Simulation summary

Formula	Symmetry	Functional	Remark	Magnetization M [μB per atom]
Ti2MnOs3	P-3m1	r2SCAN	-	0.55
CaTb2Al2GeTe8	P21/m	r2SCAN+rVV10	4f moments left out	0.00